Simulation summary

Within r2SCAN, TiPbBa2O6 in #38 is found to have a splitting between the lowest and next conduction bands at the conduction band minimum of 2.61 eV, a minimum energy spacing between the highest and second-highest valence bands near the band edge of 0.00 eV, an effective hole mass mh* along the direction of smallest mass of 0.60 m₀, a hole effective mass in the heaviest direction of 5.71 m₀, a magnitude of the exchange splitting of the valence band edge of 0.00 eV and a splitting between the top two valence bands at the VBM of 0.29 eV.
Al2AgNaO4 in #4 was studied in r²SCAN+rVV10, where its splitting between the lowest and next conduction bands at the conduction band minimum equals 3.94 eV, its minimum energy spacing between the highest and second-highest valence bands near the band edge equals 0.00 eV, its effective hole mass mh* along the direction of smallest mass equals 3.04 m₀, its hole effective mass in the heaviest direction equals 9.68 m₀, its magnitude of the exchange splitting of the valence band edge equals 0.00 eV and its splitting between the top two valence bands at the VBM equals 0.14 eV.
LiH in Fm-3m was studied in r²SCAN+rVV10 (remark: or more), where its splitting between the lowest and next conduction bands at the conduction band minimum equals 5.00 eV, its minimum energy separation to the next conduction band for states near the CBM equals 5.00 eV, its splitting between the top two valence bands at the VBM equals 3.00 eV and its minimum energy spacing between the highest and second-highest valence bands near the band edge equals 3.00 eV.
Within r²SCAN+rVV10, Cd2AsBr in #122 is found to have a splitting between the lowest and next conduction bands at the conduction band minimum of 2.18 eV, a minimum energy spacing between the highest and second-highest valence bands near the band edge of 0.00 eV, an effective hole mass mh* along the direction of smallest mass of 1.05 m₀, a hole effective mass in the heaviest direction of 1.06 m₀, a magnitude of the exchange splitting of the valence band edge of 0.00 eV and a splitting between the top two valence bands at the VBM of 0.18 eV.
ordered Mg0.25Zn0.75Se in #121 was studied in r2SCAN, where its splitting between the lowest and next conduction bands at the conduction band minimum equals 1.26 eV, its minimum energy spacing between the highest and second-highest valence bands near the band edge equals 0.00 eV, its effective hole mass mh* along the direction of smallest mass equals 0.80 m₀, its hole effective mass in the heaviest direction equals 0.80 m₀, its magnitude of the exchange splitting of the valence band edge equals 0.00 eV and its splitting between the top two valence bands at the VBM equals 0.00 eV.
defect chalcopyrite Al2CdS4 was studied in r²SCAN+rVV10, where its splitting between the lowest and next conduction bands at the conduction band minimum equals 0.46 eV, its minimum energy spacing between the highest and second-highest valence bands near the band edge equals 0.01 eV, its effective hole mass mh* along the direction of smallest mass equals 2.74 m₀, its hole effective mass in the heaviest direction equals 2.81 m₀, its magnitude of the exchange splitting of the valence band edge equals 0.00 eV and its splitting between the top two valence bands at the VBM equals 0.31 eV.
Within r2SCAN, Ca2OBr2 in #14 is found to have a splitting between the lowest and next conduction bands at the conduction band minimum of 0.76 eV, a minimum energy spacing between the highest and second-highest valence bands near the band edge of 0.00 eV, an effective hole mass mh* along the direction of smallest mass of 4.66 m₀, a hole effective mass in the heaviest direction of 17.39 m₀, a magnitude of the exchange splitting of the valence band edge of 0.00 eV and a splitting between the top two valence bands at the VBM of 0.09 eV.
V4ZnS8 in #216 was studied in r2SCAN, where its splitting between the lowest and next conduction bands at the conduction band minimum equals 0.00 eV, its minimum energy spacing between the highest and second-highest valence bands near the band edge equals 0.00 eV, its effective hole mass mh* along the direction of smallest mass equals 4.48 m₀, its hole effective mass in the heaviest direction equals 4.48 m₀, its magnitude of the exchange splitting of the valence band edge equals 0.05 eV and its splitting between the top two valence bands at the VBM equals 0.00 eV.